Calculated properties

DFT-r2SCAN gives Hf4GeP [P4/mcc] a bulk modulus of 148 GPa.
DFT-r2SCAN predicts that Ba5Mg4Au4 [I4/m, tetragonal] has a bulk modulus of 32 GPa.
DFT-r2SCAN predicts that Ba3Ag2Al4 [C2/m, monoclinic] has a bulk modulus of 36 GPa.
r2SCAN+U predicts that NaCoF3 [Cmcm] has a bulk modulus of 71 GPa.
DFT-r2SCAN gives Ca2Rh3Cu [R-3m, rhombohedral] a bulk modulus of 117 GPa.
DFT-r2SCAN predicts that La2CuZnAs2O2 [P-4m2, tetragonal] has a bulk modulus of 77 GPa.
r2SCAN+rVV10 gives BaAgAuGeSe4 [C2, monoclinic] a bulk modulus of 36 GPa.
r2SCAN+rVV10 gives NaAuBr4·2H2O [Pnma, orthorhombic] a bulk modulus of 18 GPa.
DFT-r2SCAN gives bcc Nb a bulk modulus of 176 GPa. As measured, it has a bulk modulus of 170.2 GPa (bcc).
DFT-r2SCAN predicts that Ni3AgSi6 [R-3m, rhombohedral] has a bulk modulus of 147 GPa.
DFT-r2SCAN predicts that AgIn(SeO4)2 [C2/m] has a bulk modulus of 40 GPa.
r2SCAN+rVV10 predicts that La5PdSe4 [I4/mmm] has a bulk modulus of 73 GPa.
DFT-r2SCAN predicts that Zr3Ni2PdZn3 [P-62m, hexagonal] has a bulk modulus of 143 GPa.
DFT-r2SCAN gives TiTa5Ir2 [P-4m2, tetragonal] a bulk modulus of 247 GPa.
DFT-r2SCAN gives Ta2NbAl [P4/mmm, tetragonal] a bulk modulus of 181 GPa.
DFT-r2SCAN predicts that Zr4Sn [Imma, orthorhombic] has a bulk modulus of 103 GPa.
DFT-r2SCAN gives LaIr2Ga5 [Immm, orthorhombic] a bulk modulus of 99 GPa.
r2SCAN+rVV10 predicts that C10H10Cl6N2O2U [P-1] has a bulk modulus of 14 GPa.
DFT-r2SCAN gives W3MnIr4 [I4/mmm] a bulk modulus of 319 GPa.
r2SCAN+rVV10 predicts that RbCdGeAs2 [P-1, triclinic] has a bulk modulus of 29 GPa.
DFT-r2SCAN predicts that YPt9Sn2 [P4/mmm, tetragonal] has a bulk modulus of 208 GPa.
r2SCAN+rVV10 gives GdFe(CN)6·4H2O [Cmcm, orthorhombic] a bulk modulus of 38 GPa.
DFT-r2SCAN predicts that LaRuSbO [P4/nmm] has a bulk modulus of 89 GPa.
DFT-r2SCAN predicts that Na2Y2B2TeO10 [P21/c, monoclinic] has a bulk modulus of 107 GPa.